With transition-state theory with Eckart tunneling on PW6B95-D3(BJ)//ωB97X-D3(BJ), we obtain for the gas-phase protolysis Ta((CH3)3CN)(N(CH3)2)3 + H2O2 → Ta((CH3)3CN)(N(CH3)2)2(OOH) + HN(CH3)2 (remark: the same calculation in ωB97M-V missed its lab check on rates; part of the path wasn't followed, so the barrier may be higher; overstated, as the saddle lies below the reactants) a log₁₀ of the rate coefficient in cm³ molecule⁻¹ s⁻¹ at 100 °C in the high-pressure limit of -11.9, a log₁₀ of the rate coefficient in cm³ molecule⁻¹ s⁻¹ at 200 °C in the high-pressure limit of -12.6, a log₁₀ of the rate coefficient in cm³ molecule⁻¹ s⁻¹ at 300 °C in the high-pressure limit of -13.0 and a log₁₀ of the rate coefficient in cm³ molecule⁻¹ s⁻¹ at 400 °C in the high-pressure limit of -13.2.
With HSE06 on r2SCAN+rVV10 geometries, we obtain for (Ba, Ta)-codoped t-ZrO$_2$ (P42/nmc) with dopants on 6.25% and 12.5% of cation sites, respectively (no applied stress, one SQS realization with cell contents Zr$_{26}$Ta$_4$Ba$_2$O$_{64}$) (remark: not checked against measurements; the tetragonal cell is distorted, and is tetragonal only on average) an energy of the highest filled state with respect to the polar Pca2_1 phase's, with the anions as the alignment reference of -0.32 eV and a lowest unoccupied level relative to that of the polar Pca21 phase, aligned at the anions of 0.08 eV.
With r2SCAN, we obtain for Ta migration by the interstitial mechanism in TiSi2 (space group Cmcm) (axes a < c < b) a magnetic moment of Ta at the transition state of 0 μ_B, a relaxation volume at the saddle point of 28.3 Å3, a nearest tantalum-silicon distance at the transition state of 2.46 Å and a nearest tantalum-titanium distance at the transition state of 2.61 Å.
Calculations on the K interstitial in GaAl$_7$N$_8$ (space group Cm, monoclinic) (ordered compound, μ$_i$ set to the pure elements) with rev-vdW-DF2 with HSE06 band edges (remark: a lower state may be missing; not checked against measurements) yield an E$_{form}$ (E$_F$ at midgap) of 8.03 eV and a q minimizing the formation energy E$_f$(q) at E$_F$ = E$_g$/2 above the VBM of 1 e.
With optB88-vdW on rev-vdW-DF2 geometries, we obtain for an ordered monolayer of the carboxylic acid C19H38O2 (R-COOH → RCOO* + ½ H2, R = octadecyl) on bare TiN(100) (3.2 molecules per nm², 2 per cell) (remark: this kind of calculation missed its lab check; such changes were mostly too negative; noisy by about 0.05 eV) a ΔWF upon coating of 0.21 eV.
Calculations on a parallel bilayer of H-WTe2 on GaS in AbbA AbA stacking (stacking listed bottom to top, anions in uppercase, layers strained to a common in-plane lattice constant) with optB86b-vdW (remark: not checked against measurements) yield an electrostatic potential difference (vacuum above minus vacuum below) of 2.3 mV.
Calculations on one impact of a neutral 25 eV Ar atom on β-Si$_3$N$_4$(0001) covered with NH$_2$ (6.0 nm⁻²) and NH (6.0 nm⁻²) (incident along the normal, on a line that passes 1.55 Å from H 0.1 Å above the top and 0.40 Å from H 0.8 Å below the top, slab at 0 K, at the moment of the greatest force on the projectile) with RPBE on r2SCAN geometries (remark: not checked against measurements; one trajectory, not a mean) yield a potential energy relative to the slab at rest and the projectile at infinity of 11.21 eV.
Calculations on a defect pair of an O vacancy defect and O-site N in hafnon (hafnium orthosilicate) (charge-state-specific ground-state geometry) with DD-r2SCAN (remark: not checked against measurements) yield a defect relaxation volume in charge state -1 at E$_F$ = E$_{VBM}$ of -0.5 Å3, a ΔV$_{rel}$ (q = -1, E$_F$ = E$_C$) of -4.4 Å3, a strain derivative of the defect formation energy, dE_f/dε, for biaxial tension in the (001) plane, q = -1, E$_F$ at the VBM of -5 meV/%, a strain derivative of the defect formation energy for uniaxial stress along [100] (tensile strain positive), charge state -1, E$_F$ at the VBM, minimum over defect orientations of -12 meV/% and a formation energy change per unit tensile strain under [100] uniaxial stress, highest value over orientations, q = -1, E$_F$ at the valence band maximum of 6 meV/%.
Calculations on an O atom (bonded to 3 In and 1 Zn; 3.15 Å from the defect) at an O vacancy holding one H (charge -1; as H on metal; the missing O was bonded to 3 In and 1 Zn; nearest metals In at 2.0 Å, Zn at 2.2 Å, In at 2.3 Å, In at 2.3 Å and Ga at 3.0 Å) in amorphous indium gallium zinc oxide with an atomic ratio of In:Ga:Zn = 3:1:1 with HSE06 on r2SCAN geometries (remark: such values missed their lab check; a learned potential made the glass; it may ionize in a larger cell; metals trap two of the electrons, and in HSE06 such forms are almost never as stable as charge +1; includes a lasting rearrangement of the glass) yield a ¹⁷O quadrupolar coupling constant C_Q of 2.37 MHz.
With PBEsol ΔSCF on r2SCAN geometries, we obtain for an O atom (bonded to 2 Zr at 2.11 to 2.18 Å and 1 W at 2.11 Å; 1.8 Å from the defect's centre; 2.0 Å into the orthorhombic Hf0.5Zr0.5O2 from the electrode's outer plane that the polarization points towards) at an O vacancy (2.1 Å into the orthorhombic Hf0.5Zr0.5O2 from the electrode's outer plane that the polarization points towards) in a stack of metal–insulator–metal stack of o-Hf$_{0.5}$Zr$_{0.5}$O$_2$ and two W(001) contacts, enriched in oxygen by 6.0 atoms per nm² (remark: atoms' shifts narrowly missed their lab check; one small model of the interface; the stack has a lower, rebuilt form) a ΔE$_B$(O 1s) relative to the same atom in the defect-free system of 0.30 eV, a contribution of initial-state effects to the oxygen 1s XPS shift compared with the same atom without the defect of 0.40 eV and a final-state relaxation contribution to the O 1s BE shift vs. the same atom with no defect of -0.10 eV.
With optB88-vdW//rev-vdW-DF2, we obtain for the reaction Co(acac)* + H* → Co* + Hacac* on Co/Si-terminated CoSi2(110) (Hacac: acetylacetone (enol), acac: acetylacetonate) (remark: this method puts whole depositions too far uphill) an energy change of the surface reaction, each species adsorbed on its own of -0.30 eV.
Calculations on Be diffusion by exchange with a vacancy in TiC (titanium monocarbide) (space group Fm$\bar{3}$m, cubic) (substitutional on the C site, paired with V_C) with PBEsol on r2SCAN geometries (remark: not checked against measurements; activation energies built on it missed their lab check) yield a 3D migration barrier of 2.14 eV and an E$_{saddle}$,max (solute hops) − E$_{min}$ (solute–vacancy pair) of 1.00 eV.
Calculations on a defect pair of a Ga vacancy defect and As-site Si in zinc blende gallium(III) arsenide (space group F$\bar{4}$3m, cubic) (charge -1, spin 1/2, about Cs symmetry, nucleus: As with 3 Ga at 2.42 to 2.46 Å, 3.74 Å from the atom with the most spin, mean of 2 alike) with r2SCAN on HSE06 geometries (remark: this charge is never the stable one) yield a quadrupole coupling constant e²qQ/h of ⁷⁵As of -44.7 MHz and a spin density integrated over the atom's Voronoi cell of 0.034 electrons.
With PBE0-D3(BJ)/SMD//B3LYP-D4, we obtain for H$_3$O⁺-assisted hydrolysis of Sc(OH)$_2$(H$_2$O)–NHSc(OH)$_2$(H$_2$O) (a cluster mimicking ScN) at the Sc–N bond in water (3 extra explicit H2O, [etchant] = 1 M, hydrolysis pathway) (remark: this method missed its lab check; the change with temperature is unreliable; the metal has fewer neighbors than in many solids, so may react far more easily than its film; the metal may hold too few waters; ωB97M-V's barriers on metals are below measured ones; forms with a further bridge, which can be much lower, were left out) a per-bond log10 TST rate (rate in s⁻¹) for 1 M etchant at T = 80 °C of 5.4 and a per-bond log10 TST rate (rate in s⁻¹) for 1 M etchant at T = 160 °C of 6.6.
Calculations on the reaction IrO* → Ir* + O* on Ir(100) with rev-vdW-DF2 (remark: a much lower path may exist) yield an Ir-O bond length in the transition state (breaking bond) of 2.67 Å, a magnitude of the imaginary frequency at the transition state in the rigid-slab approximation of 149 1/cm, a net Bader charge of the adsorbate at the transition state of -0.79 e and an E$_{ZPE}$(TS) − E$_{ZPE}$(IS) of -0.04 eV.
Calculations on the first transition state in the aqueous cleavage of the B-O bond of B(OH)2-OSi(OH)3 (a cluster model of borosilicate glass) by HF2⁻ (4 further explicit waters, etchant at 1 mol/L, associative path; at this point: B-F forms and H transfer) with B3LYP-D4/C-PCM yield a distance between the central B and the leaving O of 1.404 Å, an imaginary frequency magnitude of 262 1/cm, a B-F distance (forming bond) of 1.926 Å and a bond angle between the attacking and departing groups of 100 °.